Computed values

HSE06@PBE run on AlB3N3P (Cm) finished: calculated smallest direct gap = 1.869 eV
PET-OMAD-S (machine-learned potential) run on zinc-blende gallium monoarsenide finished: bulk elastic modulus = 64 GPa; vs expt.: bulk modulus = 74.8 GPa (zincblende)
DFT (LDA) run on ScTiN2 (P4/mmm) (remark: without LO-TO splitting) finished: maximum zone-center phonon frequency (no LO-TO splitting) = 626 1/cm
GFN1-xTB (tight binding) run on CuPt-ordered Ga2PAs, -0.75% equibiaxial strain in (11-20) finished: strain energy = 1.049 meV per atom, average in-plane stress (tensile positive) = -0.970 GPa
DFT-PBEsol run on NbP (niobium monophosphide) (P6_3/mmc) finished: min. optical phonon freq. at Γ (imag. as negative) = 157.6 1/cm
PBEsol+SOC run on fluorite cadmium difluoride, -1.5% axial strain in the [110] direction finished: average electron effective mass = 0.37 m_0; vs expt.: unstrained CdF2 (Fm-3m): electron mass = 0.4 m_e
DFT-PBEsol run on WMoCuAl5 (P4/mmm), -1.6% equibiaxial strain in (001) (remark: doubtful) finished: DOS within ~0.2 eV of EF = 0.128 states/eV per atom
PBE+rVV10L run on HfSnS4 (P-3m1) (remark: doubtful: it includes the strain energy of another functional's geometry) finished: ΔHf = -1.05 eV atom⁻¹